DFT results

An N atom (bonded to 3 Si, and to Zn of the surface) of intact adsorbed trisilylamine on clean amorphous InGaZnO4 surface (adsorbed at a surface density of 0.86 × 10¹⁴ per cm²) was studied in PBEsol ΔSCF on r2SCAN+rVV10 geometries (remark: not checked against measurements; one small patch, and a learned potential made the glass; at best metastable, as a reacted form is lower), where its N 1s core-level shift with respect to N bound to 3 Si atoms in gaseous SiH3(NSi2H6) equals -0.34 eV. An N atom (in C8H26N4Sn; bonded to H, 2 C and Sn; donating an H bond to O) of reacted Sn(NMe2)4 (turned into C8H26N4Sn (with H2 from the slab, on O)) on α-quartz SiO2(0001) with 9.7 geminal silanols per nm² (coverage 0.70 per nm²) was studied in r2SCAN ΔSCF on r2SCAN+rVV10 geometries (remark: not checked against measurements; other products may be lower), where its N 1s BE shift vs. N bonded to 2 C and Sn in Sn(NMe2)4(g) equals 2.08 eV, its initial-state term of the nitrogen 1s core-level shift (CLS), taking nitrogen bonded to 2 C and Sn in an isolated Sn[N(CH₃)₂]₄ molecule as zero equals 2.55 eV and its final-state (screening) part of the N 1s shift (relative to N bonded to 2 C and Sn in gaseous Sn(NMe2)4) equals -0.47 eV. Within r2SCAN ΔSCF, Cl_N in aluminum nitride (charge 0, atom: N with 5 Al at 1.96 to 2.06 Å, 4.2 Å from the defect) (remark: such values missed their lab check) is found to have a N 1s core-electron binding energy shift (ΔCEBE) relative to the pristine lattice of 0.84 eV, an initial-state contribution to the N 1s core-level shift relative to the perfect crystal of 0.97 eV and a final-state term of the N 1s CLS (referenced to the defect-free bulk) of -0.13 eV. An N atom (bonded to 1 B at 1.53 Å and 2 Si at 1.70 to 1.72 Å; bonded to the added B; 2.1 Å into the amorphous Si4O5N2 from the interface) at a Si dangling bond (backed by two N and one O) with B in place of the Si (charge 0; 1.6 Å into the amorphous Si4O5N2 from the interface) in a stack of Si4O5N2 on Si(001) was studied in PBEsol ΔSCF on HSE06 geometries (remark: atoms' shifts narrowly missed their lab check; one small model of the interface), where its change in the same atom's N 1s binding energy on introducing the defect equals -0.05 eV, its initial-state component of the N 1s CLS vs. the same atom in the defect-free cell equals -0.05 eV and its core-hole screening contribution to the N 1s shift with respect to the same atom in the absence of the defect equals 0.00 eV. Within r2SCAN ΔSCF on r2SCAN+rVV10 geometries, an N atom (bonded to H and 2 C) of intact adsorbed imidazole on Mo(110) surface with a 1/2 ML (2×1) oxygen overlayer in threefold sites (adsorbed at a surface density of 0.89 × 10¹⁴ per cm²) (remark: not checked against measurements; at best metastable, as a reacted form is lower) is found to have a core-level N 1s binding-energy shift (relative to N bonded to H and 2 C in gaseous imidazole, after adding the adsorbate-free surface's work function) of -0.37 eV, an initial-state part of the N 1s shift (relative to N bonded to H and 2 C in gaseous imidazole, after adding the adsorbate-free surface's work function) of 2.32 eV and a final-state (screening) part of the N 1s shift (relative to N bonded to H and 2 C in gaseous imidazole, after adding the adsorbate-free surface's work function) of -2.69 eV. An N atom (bonded to 2 C and Sn, and to Ru of the surface; one of 2 alike) of intact adsorbed Sn(NMe2)4 on clean RuAl(110) (adsorbed at a surface density of 1.00 × 10¹⁴ per cm²) was studied in RPBE ΔSCF on r2SCAN+rVV10 geometries (remark: not checked against measurements; partly dissociated, with a bond stretched by over 18%; at best metastable, as a reacted form is lower), where its ΔBE(N 1s) relative to N bound to 2 C and Sn in TDMASn vapor after adding the pre-adsorption work function φ equals -0.90 eV. An N atom (in C4H14N3Zr; bonded to 2 H and Zr; accepting an H bond from N) of the adsorbed product of the step N-Zr(NMe2)3* + NH3 → N-Zr(NH2)(NMe2)2* + HNMe2 (earlier: Zr(NMe2)4 binds at N-H and loses NMe2 as HNMe2) on β-Si3N4(0001) surface with 6.0 NH2 and 6.0 NH groups per nm² (adsorbed at a surface density of 0.67 × 10¹⁴ per cm²) was studied in HSE06 ΔSCF on r2SCAN+rVV10 geometries (remark: not checked against measurements; the product may have lower forms), where its N 1s core-level shift with respect to N bound to 3 H atoms in gaseous NH3 equals -4.46 eV. Within HSE06 ΔSCF on r2SCAN+rVV10 geometries, an N atom (in N2, which has no bond to the surface; bonded to N; one of 2 alike) of reacted N2O (split into N2 (with no bond to the surface) and O (on Si)) on dimerized Si(100) (2×1) with a monolayer of Cl, one on each dimer atom (adsorbed at a surface density of 0.85 × 10¹⁴ per cm²) (remark: not checked against measurements; other products may be lower; less sure, as electrons probably drifted into a level that the hole pulls down; a charge-transfer final state, so the main line may lie higher) is found to have a N 1s core-level shift (CLS) from N bonded to N in the free N2O molecule of -1.56 eV. Within PBEsol ΔSCF on r2SCAN+rVV10 geometries, an N atom (bonded to N and 2 Ti of the surface) of reacted NF3 (split into N (on N and Ti) and 3 × F (on Ti)) on clean TiN(100) (adsorbed at a surface density of 0.86 × 10¹⁴ per cm²) (remark: not checked against measurements; other products may be lower) is found to have a nitrogen 1s core-electron binding energy shift (ΔCEBE) from N bonded to 3 F in gaseous NF3, after addition of the work function of the surface without adsorbate of -14.03 eV. An N atom (bonded to 2 C and Mo; N-C 1.45 to 1.46 Å, N-Mo 2.00 Å) of intact adsorbed Mo(NMe2)4 on O(2×2)/Ru(0001) surface with hcp-site O at 1/4 ML coverage (adsorbed at a surface density of 0.99 × 10¹⁴ per cm²) was studied in r2SCAN ΔSCF on r2SCAN+rVV10 geometries (remark: not checked against measurements; partly dissociated, with a bond stretched by over 18%), where its core-level N 1s binding-energy shift (relative to N bonded to 2 C and Mo in gaseous Mo(NMe2)4, after adding the adsorbate-free surface's work function) equals -0.06 eV, its initial-state part of the N 1s shift (relative to N bonded to 2 C and Mo in gaseous Mo(NMe2)4, after adding the adsorbate-free surface's work function) equals 2.37 eV and its final-state (screening) part of the N 1s shift (relative to N bonded to 2 C and Mo in gaseous Mo(NMe2)4, after adding the adsorbate-free surface's work function) equals -2.43 eV. N_B in hexagonal boron nitride (at the measured lattice, charge 0, atom: N with 3 B at 1.44 Å, 3.0 Å from the defect) was studied in PBEsol ΔSCF on r2SCAN geometries (remark: such values missed their lab check), where its N 1s core-electron binding energy shift (ΔCEBE) relative to the pristine lattice equals -0.14 eV. An N atom (in C12H30HfN3; bonded to 2 C and Hf) of the adsorbed product of the step O-H* + Hf(NEt2)4 → O-Hf(NEt2)3* + HNEt2 on hydroxylated monoclinic HfO2(-111), with 2.3 terminal OH and 2.3 bridging OH per nm² (coverage 0.76 per nm²) was studied in HSE06 ΔSCF on r2SCAN+rVV10 geometries (remark: not checked against measurements; the product may have lower forms), where its core-level N 1s binding-energy shift (relative to N bonded to 2 C and Hf in gaseous Hf(NEt2)4) equals -0.09 eV. An N atom (bonded to 1 Si at 1.84 Å and 3 Ga at 1.97 to 2.06 Å; 2.4 Å from the defect's centre; 0.3 Å into the GaN from the interface at the N face (000-1) of GaN) at interstitial H (charge -1; 2.0 Å into the GaN from the interface at the N face (000-1) of GaN) in a stack of SiO2 on the polar faces of GaN was studied in r2SCAN ΔSCF on HSE06 geometries (remark: atoms' shifts narrowly missed their lab check; one small model of the interface), where its change in the same atom's N 1s binding energy on introducing the defect equals -1.01 eV. Within r2SCAN ΔSCF on HSE06 geometries, an N atom (bonded to 2 Si at 1.64 to 1.65 Å with an angle of 151°; 3.8 Å from the defect's centre; 1.7 Å into the amorphous Si3N4 from the interface at the N face (000-1) of Al0.25Ga0.75N) at an N vacancy (charge -1; 1.4 Å into the amorphous Si3N4 from the interface at the N face (000-1) of Al0.25Ga0.75N) in a stack of Si3N4 on the polar faces of Al0.25Ga0.75N (remark: atoms' shifts narrowly missed their lab check; one small model of the interface) is found to have a change in the same atom's N 1s binding energy on introducing the defect of -2.47 eV. Within RPBE ΔSCF on r2SCAN+rVV10 geometries, an N atom (in C8H21N2Si; bonded to H, C and Si) of reacted SiH2(NHtBu)2 (split into C8H21N2Si (on Co and Si) and H (on Co and Si)) on clean Si-Co-Si trilayer-terminated CoSi2(111) (adsorbed at a surface density of 0.91 × 10¹⁴ per cm²) (remark: not checked against measurements; other products may be lower) is found to have a core-level N 1s binding-energy shift (relative to N bonded to H, C and Si in gaseous SiH2(NHtBu)2, after adding the adsorbate-free surface's work function) of -0.58 eV. An N atom (bonded to 3 Si at 1.74 to 1.76 Å; 5.9 Å from the defect's centre; 0.8 Å into the amorphous Si3N4 from the interface) at a Si vacancy with added 2 H (charge 0; 4.3 Å into the Si from the interface) in a stack of Si3N4 film on the Si(001) substrate was studied in r2SCAN ΔSCF on HSE06 geometries (remark: atoms' shifts narrowly missed their lab check; one small model of the interface), where its change in the same atom's N 1s binding energy on introducing the defect equals -0.01 eV.